Computed values

| crystal | symmetry | case | functional | remark | result |
|---|---|---|---|---|---|
| Al5ScN6 | R3 | O_N center (site 4 of 4), 1-in-12 replacement | DFT-PBE | - | substitution energy -0.19 eV |
| Al3Ga2InAs6 | Cm | - | MACE-MPA-0+D3(BJ) (machine-learned potential) | - | formation enthalpy -0.34 eV atom⁻¹ |
| VNbO4 | Cmmm | - | r2SCAN+rVV10 | - | highest spin moment of any atom 1.761 μ_B |
| LiFeP | P4/nmm | (100) surface, 3.7 Å film | DFT-r2SCAN | doubtful: it includes the strain energy of another functional's geometry | surface formation energy 1.73 J/m2 |